DFT results

We ran LDA on r2SCAN+rVV10 geometries on a vacuum-separated ZrO₂ (100) slab containing 3 cation planes and constructed from the non-centrosymmetric orthorhombic structure (space group Pca2_1) (polar axis [001], no adsorbates) (remark: not checked against measurements; the film left that phase as it relaxed, and what it became depends on the search) and found that its excess energy per surface area (mean of both faces, relative to the crystal) is 1.629 J/m², its energy relative to the bulk monoclinic (P21/c) phase is 912.7 meV per cation and its magnitude of the difference between its faces' vacuum levels is 0.01 eV.